Compound, System, Functional, Remark, BDE(0 K) [eV]
the gas-phase dissociation MoCl3(OtBu) → MoCl3 + OtBu, -, ωB97M-V//ωB97X-D3(BJ), not checked against measurements, 3.42
gas-phase YFCl2 fragmenting into YFCl and atomic chlorine, -, B2GP-PLYP-D3(BJ)//ωB97X-D3(BJ), not checked against measurements, 5.23
gas-phase dissociation Et2S → CH3CHSCH2CH3 + H, parent molecule: diethyl sulfide, PBE0-D3(BJ)//ωB97X-D3(BJ), not checked against measurements, 3.72
gas-phase dissociation SiMe3(NEtMe) → SiMe3 + NEtMe, -, ωB97M-V//ωB97X-D3(BJ), not checked against measurements, 4.10
gas-phase dissociation MgCl(SMe) → MgCl + SMe, -, ωB97M-V//ωB97X-D3(BJ), not checked against measurements, 3.22
gas-phase SbF2Br fragmenting into SbFBr and atomic fluorine, -, B2GP-PLYP-D3(BJ)//ωB97X-D3(BJ), not checked against measurements, 4.71
gas-phase CHFBrI fragmenting into CHBrI and atomic fluorine, -, CCSD(T)//ωB97X-D3(BJ), not checked against measurements, 4.48
gas-phase dissociation C5Me5 → C9H12 (SMILES CC1=C(C)C(C)=C(C)[C]1) + CH3, parent molecule: pentamethylcyclopentadienyl radical, r2SCAN-D4//ωB97X-D3(BJ), not checked against measurements, 4.19
gas-phase GaH3(AsH3) fragmenting into GaH2(AsH3) and atomic hydrogen, -, CCSD(T)//ωB97X-D3(BJ), not checked against measurements, 3.46
gas-phase dissociation VEtCl3 → VCl3 + C2H5, -, r2SCAN-D4//ωB97X-D3(BJ), not checked against measurements, 1.83
gas-phase SiFBr fragmenting into SiF and atomic bromine, -, CCSD(T)//ωB97X-D3(BJ), not checked against measurements, 3.87
gas-phase CH2FBr fragmenting into CH2F and atomic bromine, -, CCSD(T)//ωB97X-D3(BJ), not checked against measurements, 2.90
the gas-phase dissociation TaCl4(OH) → TaCl4 + OH, -, PBE0-D3(BJ)//ωB97X-D3(BJ), not checked against measurements, 4.27
gas-phase dissociation Al(NEtMe2) → Al + NEtMe2, -, PBE0-D3(BJ)//ωB97X-D3(BJ), not checked against measurements, 0.74
gas-phase dissociation SnH3(OiPr) → SnH3 + OiPr, -, B2GP-PLYP-D3(BJ)//ωB97X-D3(BJ), not checked against measurements, 3.40
the gas-phase dissociation Se(SiMe3) → Se + SiMe3, -, r2SCAN-D4//ωB97X-D3(BJ), not checked against measurements, 3.43
the gas-phase dissociation Ir(allyl)(CO)3 → Ir(allyl)(CO)2 + CO, -, r2SCAN-D4//ωB97X-D3(BJ), not checked against measurements, 1.03
gas-phase dissociation SiF3(OMe) → SiF3 + OCH3, -, ωB97M-V//ωB97X-D3(BJ), not checked against measurements, 5.39
gas-phase dissociation SnCl2(NCMe) → SnCl2 + MeCN, NCMe: acetonitrile, r2SCAN-D4//ωB97X-D3(BJ), not checked against measurements, 0.63
gas-phase dissociation ZrMeCl3 → ZrMeCl2 + Cl, -, B2GP-PLYP-D3(BJ)//ωB97X-D3(BJ), not checked against measurements, 5.16
gas-phase dissociation Hdmae → (CH3)2NCH2CH2 + OH, parent molecule: 2-dimethylaminoethanol, r2SCAN-D4//ωB97X-D3(BJ), not checked against measurements, 3.78
gas-phase dissociation Ti(iPr)(OMe)3 → Ti(iPr)(OMe)2 + OCH3, -, PBE0-D3(BJ)//ωB97X-D3(BJ), not checked against measurements, 4.28
gas-phase CHF2O fragmenting into HCOF and atomic fluorine, parent molecule: difluoromethoxy radical, r2SCAN-D4//ωB97X-D3(BJ), not checked against measurements, 1.32
the gas-phase dissociation SnF3Cl → SnF2Cl + F, -, CCSD(T)//ωB97X-D3(BJ), not checked against measurements, 4.70
gas-phase dissociation SiCl2(thf) → SiCl(thf) + Cl, thf: tetrahydrofuran, B2GP-PLYP-D3(BJ)//ωB97X-D3(BJ), not checked against measurements, 4.40
gas-phase dissociation MoCl3(NMe2) → MoCl2(NMe2) + Cl, -, r2SCAN-D4//ωB97X-D3(BJ), not checked against measurements, 3.62
gas-phase dissociation PH2(vinyl) → PH2 + C2H3, -, ωB97M-V//ωB97X-D3(BJ), not checked against measurements, 3.47
gas-phase SiHCl2I fragmenting into SiCl2I and atomic hydrogen, -, B2GP-PLYP-D3(BJ)//ωB97X-D3(BJ), not checked against measurements, 3.66
gas-phase dissociation AlMe2(NSi2H6) → AlMe2 + NSi2H6, -, r2SCAN-D4//ωB97X-D3(BJ), not checked against measurements, 4.67
the gas-phase dissociation Y(iPr-fmd) → Y + iPr-fmd, "iPr-fmd: N,N'-diisopropylformamidinato", PBE0-D3(BJ)//ωB97X-D3(BJ), not checked against measurements; an atom's spin-orbit lowering may be too small, 4.49
the gas-phase dissociation Fe(OH)(Me-amd) → Fe(OH) + Me-amd, "Me-amd: N,N'-dimethylacetamidinato", B2GP-PLYP-D3(BJ)//ωB97X-D3(BJ), not checked against measurements; a ground state's spin is unsure, 4.20
gas-phase dissociation CH2Ph → C7H6 (SMILES [CH]c1ccccc1) + H, parent molecule: benzyl radical, B2GP-PLYP-D3(BJ)//ωB97X-D3(BJ), not checked against measurements; spin-contaminated; a ground state's spin is unsure, 4.66